First-principles data

Within hybrid DFT (HSE06), a S–Mn defect pair (S_N–Mn_Ga) in GaN (charge 0, spin 5/2, about Cs symmetry, nucleus: Ga with 4 N at 1.91 to 1.96 Å, 3.22 Å from the atom with the most spin, mean of 2 alike) (remark: the isotropic part lacks core polarization) is found to have a principal ⁶⁹Ga hyperfine value (smallest in size) of 9.32 MHz, a principal ⁶⁹Ga hyperfine value (middle in size) of 10.0 MHz and a principal ⁶⁹Ga hyperfine value (largest in size) of 11.9 MHz.